diamond cubic Si (Fd-3m), vacancy of Si next to interstitial Li, charge +1, spin 1, about C3v symmetry, nucleus: Si with 3 Si at 2.32 to 2.35 Å and 1 Li at 2.48 Å, with the most spin, mean of 3 alike by r2SCAN on HSE06 geometries => integrated spin magnetization in the atom's Voronoi volume 0.342 electrons
amorphous In-Ga-Zn oxide (In:Ga:Zn = 1:1:2), O atom (bonded to 1 Ga and 2 Zn; to 1 Ga and 3 Zn without the defect; 2.87 Å from the defect) at an O vacancy holding two H (charge 0; as two H on metals; the missing O was bonded to 1 In, 1 Ga and 2 Zn; nearest metals In at 2.1 Å, Zn at 2.1 Å, Zn at 2.1 Å, Ga at 2.5 Å and Zn at 3.4 Å) by LAK on r2SCAN geometries (remark: such values missed their lab check; a learned potential made the glass) => C_Q (e²qQ/h) of ¹⁷O 5.44 MHz
the reaction Ru(tmm)(CO)3* → Ru(CH2C(CH)CH2)(CO)3* + H* on Al/Ru-terminated RuAl(110), tmm: trimethylenemethane by harmonic transition-state theory on optB88-vdW//rev-vdW-DF2 (remark: the same calculation in rev-vdW-DF2 missed its lab check on barriers; a pose with a barely broken bond is lower) => lg(k_fwd/s⁻¹) at 200 °C 9.8, lg(k_fwd/s⁻¹) at 300 °C 10.3, lg(k_fwd/s⁻¹) at 400 °C 10.7
am-HfO₂ with a surface F concentration of 6.7 at./nm², surface Hf atom (bonded to 5 O and F, and to C of the adsorbate; 3.3 Å below the adsorbate-free surface's top heavy atom) beside intact adsorbed AlMe3, surface coverage 0.84 nm⁻² by PBEsol ΔSCF on r2SCAN+rVV10 geometries (remark: its lab check passed, but had no case like this; one small patch, and a learned potential made the glass; the surface is metastable, as it has a lower form; less sure for a transition metal in a compound) => binding energy offset of the hafnium 4f7/2 photoemission peak from the substrate's own peak 0.70 eV
magnesium aluminium oxide (Fd3̄m, #227), spinel-type structure, shear on the (111) plane in the [112̄] direction, remaining stresses relaxed to zero by RPBE (remark: past the first instability in r2SCAN) => true shear stress at a shear strain of 35% 13.6 GPa, true shear stress at a shear strain of 38.5% 15.4 GPa, true shear stress at a shear strain of 42% 17.4 GPa, true shear stress at a shear strain of 45.5% 19.0 GPa, true shear stress at a shear strain of 49% 20.2 GPa, true shear stress at a shear strain of 52.5% 19.6 GPa
La interstitial in a-La₂Si₂O₇, defect charge +3, ensemble average over cells by PBEsol on r2SCAN geometries (remark: not checked against measurements; a learned potential made the glass) => migration barrier over 10 Å from the lowest-energy site 3.84 eV
4-layer GaSe stack with AbbA BaaB AbbA BaaB stacking, stacking notation starts at the bottom, capitals mark anions by HSE06 on r2SCAN+rVV10 geometries (remark: not checked against measurements) => difference in mean electrostatic potential at the atomic sites (layer 2 minus layer 1, counted from the bottom) 8.5 mV, difference in mean electrostatic potential at the atomic sites (layer 3 minus layer 2, counted from the bottom) 0.0 mV, difference in mean electrostatic potential at the atomic sites (layer 4 minus layer 3, counted from the bottom) -8.5 mV
amorphous gallium-zinc oxide (5:1 Ga:Zn), O atom (neighbours Ga at 1.83 Å (which has 5 O), Ga at 1.84 Å (4 O), Zn at 2.11 Å (5 O)), pristine, quenched model 3, 1 eV broadening, energies calibrated against the measured ZnO peak by LAK with a full core hole on r2SCAN geometries (remark: not checked against measurements; a learned potential made the glass) => X-ray absorption cross section at the single peak of the oxygen K edge 1.12 Mb